First-principles data

1. Hg₃As₂I₂ in C2/m, #12: vdW-DF2 lowest optical phonon at the zone centre (negative if imaginary) 20.20 cm⁻¹
2. Cs₂SrMg₂S₄ in C2/m, #12: DFT (PBEsol) lowest optical phonon at the zone centre (negative if imaginary) 39.07 cm⁻¹, mean electronic relative permittivity 4.070, long-wavelength refractive index (mean over directions) 2.017
3. Cs₂AgAuTiS₄ in C222, #21, at 1 GPa: r2SCAN meta-GGA lowest optical phonon at the zone centre (negative if imaginary) 28.21 cm⁻¹, mean electronic relative permittivity 5.088, long-wavelength refractive index (mean over directions) 2.256
4. L12 TaIr₃ in Pm-3m, #221: rev-vdW-DF2 lowest optical phonon at the zone centre (negative if imaginary) 125.0 cm⁻¹
5. HfTaNi4Si4 in Cmmm: r2SCAN meta-GGA lowest optical phonon at the zone centre (negative if imaginary) 98.31 cm⁻¹
6. TiS₂ in P4₂/mnm, #136, at 4 GPa: PET-MAD-S 1.6 (machine-learned potential) lowest optical phonon at the zone centre (negative if imaginary) -36.60 cm⁻¹
7. Ir3Ga2Al in P4/mmm, +1.5% biaxial strain in the (001) plane: DFT (PBEsol) lowest optical phonon at the zone centre (negative if imaginary) 67.64 cm⁻¹
8. Sc₂ZnTiO₆ in R-3, #148: DFT (PBEsol) lowest optical phonon at the zone centre (negative if imaginary) 118.9 cm⁻¹, mean electronic relative permittivity 5.421, long-wavelength refractive index (mean over directions) 2.328, birefringence (extraordinary less ordinary index) 0.046
9. Ge in P4₃2₁2, #96, +1.5% (001) biaxial strain: DFT (PBEsol) lowest optical phonon at the zone centre (negative if imaginary) 50.56 cm⁻¹
10. MgLa₂Al in Fm-3m, #225, lattice fixed to that of MgY₂Al: PET-OMAD-S (machine-learned potential) lowest optical phonon at the zone centre (negative if imaginary) 123.3 cm⁻¹
11. ordered InSe₀.₇₅S₀.₂₅ in R3m, #160, uniaxial strain ∥ [11-20]: -0.5%: HSE06+D3(BJ) lowest optical phonon at the zone centre (negative if imaginary) 22.51 cm⁻¹
12. Ba₂SrCd₂ in P-3m1, #164: MACE-MPA-0 (machine-learned potential) lowest optical phonon at the zone centre (negative if imaginary) 51.06 cm⁻¹
13. Zn₃PI₃ in Pm, #6: DFT (PBEsol) lowest optical phonon at the zone centre (negative if imaginary) 35.39 cm⁻¹, mean electronic relative permittivity 6.152, long-wavelength refractive index (mean over directions) 2.480
14. Hf₂WS₃Te₃ in P3m1, #156: r2SCAN+rVV10 lowest optical phonon at the zone centre (negative if imaginary) 19.02 cm⁻¹
15. L12 TiAl₃, uniaxial strain ∥ [110]: +1%: r2SCAN meta-GGA lowest optical phonon at the zone centre (negative if imaginary) 266.7 cm⁻¹
16. SrCu₂Al₃ in P6/mmm, #191: r2SCAN meta-GGA lowest optical phonon at the zone centre (negative if imaginary) 111.3 cm⁻¹
17. Sc2N in I41/amd: PET-OMat-S (machine-learned potential) lowest optical phonon at the zone centre (negative if imaginary) 186.5 cm⁻¹
18. Mg₂Zn₃CdS₂Se₄ in P1, #1, -4.5% (100) biaxial strain: DFT (PBEsol) lowest optical phonon at the zone centre (negative if imaginary) 43.63 cm⁻¹
19. CaAuZn₂Pb in I4mm, #107: HSE06 hybrid DFT lowest optical phonon at the zone centre (negative if imaginary) 44.43 cm⁻¹
20. BaSc₂Mg in Fm-3m, #225: PET-OMat-S (machine-learned potential) lowest optical phonon at the zone centre (negative if imaginary) 98.27 cm⁻¹
21. chalcopyrite MgGeP₂, -2% (100) biaxial strain: SevenNet-0 (machine-learned potential) lowest optical phonon at the zone centre (negative if imaginary) 94.25 cm⁻¹
22. Ca₂NiPt₃ in R-3m, #166: r2SCAN meta-GGA lowest optical phonon at the zone centre (negative if imaginary) 76.95 cm⁻¹
23. C15 NbCo₂, +2% (001) biaxial strain: DFT (PBEsol) lowest optical phonon at the zone centre (negative if imaginary) -80.04 cm⁻¹
24. HfPtSSe₃ in P3m1, #156, at 6 GPa: r2SCAN+D3(BJ) lowest optical phonon at the zone centre (negative if imaginary) 41.43 cm⁻¹